When a neutral K vacancy defect (site 2 of 2) in Co1 K2 O4 Sn1 [I-4] (supercell size: 32 atoms) is calculated with TASK, the net spin moment of the cell is 13 μB and the largest spin moment on one atom is 2.785 μB.

When ordered SnTe0.5Se0.5 [P4/mmm] is calculated with r²SCAN, the density is 6.186 g/cm³, the mean distance to the nearest neighbour is 3.098 Å, the mean distance from Te to its 6 nearest neighbours is 3.100 Å and the mean distance from Se to its 6 nearest neighbours is 3.100 Å.

When Cl substituting for O in CaOF [C2/m] (1 in 8) is calculated with AM05, the net spin moment of the cell is 1 μB and the largest spin moment on one atom is 0.598 μB.

When ordered LaSe0.5S1.5 [Imm2] is calculated with r²SCAN, the hole mass (harmonic mean over directions) is 0.698 m_e and the energy of mixing from LaSe2 and LaS2 in the Immm structure is -14.37 meV/atom.

We ran MACE-MPA-0+D3(BJ) (machine-learned potential) on Cd1 Ge1 In2 N4 [I-42m] and found that its bulk modulus is 130 GPa.

We ran SevenNet-l3i5 (machine-learned potential) on Li2MgCoN2 [R3m] (remark: not the ground state) and found that its shear modulus (Hill average) is 61.78 GPa, its Young's modulus (Hill average) is 152.6 GPa, its elastic constant C11 is 179.3 GPa, its elastic constant C12 is 64.83 GPa, its elastic constant C13 is 61.39 GPa and its elastic constant C33 is 138.1 GPa.

When a Li substitutional on Mo (site 1 of 2) in δ3-molybdenum mononitride (substituted fraction x = 1/16) is calculated with GGA-PBEsol, the density of states within about 0.4 eV of the Fermi level is 0.426 states/eV per atom.

When a freestanding sheet of scandium bromide [R-3] (layer count 1) is calculated with rVV10, the cleavage energy is 0.24 J/m2.

When an Ag substitutional on Ni (site 1 of 2) in Hf2 Ni2 Si3 Zr1 [C2/m] (substituted fraction x = 1/12) is calculated with r2SCAN+rVV10, the substitution energy is 1.95 eV.

We ran r²SCAN on a neutral Te-on-Sn antisite in SnSTe [I41md] (24-atom cell) and found that its density of states within about 0.4 eV of the Fermi level is 0.262 states/eV per atom.

When a neutral Sb-on-Bi antisite in Bi1 Ir1 Sb1 [P-1] (36-atom supercell, elemental reference states) is calculated with MACE-MPA-0 (machine-learned potential), the defect formation energy is -0.37 eV.

We ran HSEsol on a (110)-oriented Ir1 La2 Pd1 surface [P4/mmm] (slab thickness = 5.0 Å) and found that its calculated band gap is 0.00 eV.

We ran HSE on a (110)-oriented Al5 Ni4 Rh1 surface [P4/mmm] (slab thickness = 8.2 Å) and found that its density of states within about 0.2 eV of the Fermi level is 0.341 states/eV per atom.

We ran r²SCAN on a neutral Ni vacancy defect in Ag2 Cu1 Ni1 O4 [P2/m] (supercell size: 32 atoms) and found that its density of states within about 0.4 eV of the Fermi level is 0.217 states/eV per atom, its spin polarisation near the Fermi level is -15.95 %, its net spin moment of the cell is 7.82 μB and its largest spin moment on one atom is 0.952 μB.

We ran GGA-PBEsol on a Mn substitutional on Cu (next to 8 Cu and 4 Ni) in Cu3 Ni1 [P4/mmm] (substituted fraction x = 1/24) and found that its substitution energy is 0.05 eV.

We ran r²SCAN on LaNb26C27 [Fm-3m] and found that its density of states within about 0.4 eV of the Fermi level is 0.355 states/eV per atom.

When a Si substitutional on Co in L10 CoPt [P4/mmm] (substituted fraction x = 1/16) is calculated with GGA-PBEsol, the lattice constant a is 2.668 Å, the lattice constant c is 3.645 Å, the mean distance from the doped site to its 12 nearest neighbours is 2.652 Å and the change in volume per atom is 0.170 %.

We ran HSE on a Te substitutional on Sb in famatinite Cu3SbS4 (substituted fraction x = 1/4) and found that its density of states within about 0.4 eV of the Fermi level is 0.089 states/eV per atom.

We ran MS0 on a neutral Al-on-Ga antisite (site 2 of 4) in Al2 As5 Ga4 Sb1 [P1] (24-atom supercell, elemental reference states) (remark: doubtful: it includes the strain energy of another functional's geometry) and found that its defect formation energy is -0.56 eV.

When a neutral C interstitial in Zr3Ta4C7 [P1] (42-atom cell, from the pure elements) is calculated with PET-OMAD-S (machine-learned potential), the defect formation energy is 3.51 eV.

We ran r2SCAN+SOC on Ag1 Ge1 P3 Si1 [Cm] (remark: doubtful: it includes the strain energy of another functional's geometry) and found that its energy of formation is -0.08 eV/atom.

When the (100) surface of Ru3Ga2Al [Cmmm] (8.4 Å film) is calculated with AM05, the density of states within about 0.2 eV of the Fermi level is 0.989 states/eV per atom.

When a freestanding sheet of Bi1 Ge2 Sb3 Te8 [Pm] (layer count 1) is calculated with rev-vdW-DF2, the mean electron mass is 0.09 m_e.

We ran r²SCAN on the neutral Li self-interstitial in Br6 Li2 Mn1 Tl1 [P-1] (supercell size: 30 atoms) and found that its net spin moment of the cell is 13 μB and its largest spin moment on one atom is 4.422 μB.